r²SCAN with half a core hole gives an O atom (of a hydroxyl; neighbours Ga at 2.02 Å (which has 5 O), Zn at 2.07 Å (4 O), In at 2.48 Å (6 O); H at 0.979 Å; 0.98 Å from the defect) at interstitial H (charge +1; as a hydroxyl; nearest metals Ga at 2.5 Å, Zn at 2.6 Å, In at 2.8 Å, In at 2.8 Å and In at 3.0 Å) in amorphous mixed oxide of indium, gallium and zinc in the atomic proportions 2:2:1 (remark: such values missed their lab check; a learned potential made the glass) a shift in the O K-edge absorption threshold with respect to the same atom without the defect of 2.28 eV and a ΔE_centroid (O K-edge XAS, relative to the same atom without the defect) of 1.16 eV.
RPBE on rescaled r²SCAN geometries gives a free-standing (0001) slab, 0.8 nm thick, of molybdenum phosphide (MoP) (space group No. 187) (5 atomic layers, both faces Mo-terminated, with 5.5 Cl atoms/nm² adsorbed in an ordered layer on the top face) (remark: this method missed its lab check on elements' work functions) an electron work function W, mean of the top and bottom sides of 4.08 eV.
LAK gives Ru3Al2B2 (space group Cmmm) (r2SCAN structure, axes c < a < b) a specific Sharvin conductance, (001) plane of 0.574 ×10¹⁵ S/m², a specific Sharvin conductance, (100) plane of 0.550 ×10¹⁵ S/m², a specific Sharvin conductance, (010) plane of 0.339 ×10¹⁵ S/m², a specific Sharvin conductance, (110) plane of 0.543 ×10¹⁵ S/m², a specific Sharvin conductance, (101) plane of 0.551 ×10¹⁵ S/m² and a specific Sharvin conductance, (011) plane of 0.572 ×10¹⁵ S/m².
ωB97M-V//ωB97X-D3(BJ) predicts that gaseous HOCO (name: hydroxyformyl radical) has an IE_ad of 7.96 eV and an adiabatic electron affinity (AEA) of 1.52 eV.